First-principles data

| Crystal | System | Theory | Remark | Result |
|---|---|---|---|---|
| dissociation step Al(L)Cl* → Al(L)* + Cl* (L = N,N'-dimethylacetamidinate) on the Al/Ir-terminated IrAl(110) slab | Me-amd: N,N'-dimethylacetamidinate | r2SCAN+rVV10//rev-vdW-DF2 | this method puts whole depositions too far uphill | ΔE_rxn (species adsorbed separately) 0.34 eV |
| initially clean Ge(100)-p(2×2) with buckled dimers after adsorption of 4.7 Br atoms per nm² | removal of one surface atom as GeBr4(g), 1.28 nm² cell | r2SCAN+rVV10 | not checked against measurements; an upper bound | lowest-energy removal cost among the sites examined, any ligands taken off the surface 4.84 eV |
| gas-phase electron–CF3CF2CHF2 collision process yielding the CHF2CFCF3⁺ fragment ion, a neutral F atom and 2 free electrons | parent molecule: 1,1,1,2,2,3,3-heptafluoropropane | ωB97M-V//ωB97X-D3(BJ) | - | thermodynamic threshold energy at 0 K 14.63 eV |
| amorphous TiO2 with 4.1 OH per nm² | tricarbonyl(trimethylenemethane)ruthenium adsorbed on a full inhibitor layer of pyridine (bound by pyridine + H* → C5H6N*; 1.4 per nm²), less one molecule per cell,, 1.46 nm² cell, gas at 10 Pa | transition-state theory on ωB97M-V//r2SCAN+rVV10 | not checked against measurements; one patch of a glass that a learned potential made; with estimated vibrations | log10(θ) at adsorption-desorption equilibrium for the intact molecule, 250 °C, reactions ignored -7.8 |